Simulation summary

According to HSE06 + SOC, hole transport in rhombohedral Bi₂Se₂S (R-3m) has a highest power factor over relaxation time (with a coefficient of at least 100 microvolt per K, 300 K) of 1.9 ×10¹⁰ W/(m K² s). At the HSE06 + SOC level, electrons in CdSnSbAs (Cc) shows a highest power factor over relaxation time (with a coefficient of at least 100 microvolt per K, 600 K) of 1.4 ×10¹⁰ W/(m K² s) and a highest power factor over relaxation time (with a coefficient of at least 100 microvolt per K, 900 K) of 3.3 ×10¹⁰ W/(m K² s).